First-principles data

Within MACE-MPA-0 (machine-learned potential), monoclinic BaTi2AlO6 in No. 8 (+2% uniaxial strain along [001], other dimensions held) is found to have a strain-induced change in total energy of 4.380 meV atom⁻¹ and a uniaxial stress (+ tensile, − compressive) of 5.970 GPa.
In the lab, Mo (phase not stated) shows a band gap of 0 eV (a metal, no gap). Within LAK, hcp Mo is found to have a theoretical energy band gap of 0.00 eV.
rhombohedral Sr2PtNiO6 in No. 148 was studied in r2SCAN meta-GGA, where its cell length a equals 5.578 angstrom, its lattice constant c equals 13.10 angstrom, its mass density equals 7.409 g cm⁻³, its mean nearest-neighbour (NN) spacing equals 2.043 angstrom, its shortest O–neighbor distance in the first coordination shell equals 1.934 angstrom and its maximum first-shell bond length around oxygen equals 2.020 angstrom.
orthorhombic Co4PdFe in No. 25 was studied in DFT-LDA, where its B0 equals 245 GPa.